DFT results

Within GFN1-xTB (tight binding), monoclinic Ti2CN (C2/m, #12) (-3% uniaxial strain along [100]) is found to have a volume of 9.4 Å³/atom.